First-principles data

With r²SCAN, we obtain for C trapped at a vacancy of Al in CuAl2 (I4/mcm) (remark: not checked against measurements) a log10 of the vacancies per host atom needed to trap half of the C (100 °C) of -4.1, a log10 of the vacancies per host atom needed to trap half of the C (400 °C) of -2.7 and a log10 of the vacancies per host atom needed to trap half of the C (800 °C) of -2.0.